Simulation summary

AuCu₃Sn₄ (P3̄m1) by DFT (PBEsol) (remark: doubtful: it includes the strain energy of another functional's geometry) => SnCu–SnAu mixing energy (P63/mmc endmembers as reference) -6.295 meV/atom
Al₃AsPSb (Cm) by DFT (PBEsol) => average volume per atom 24 Å³ per atom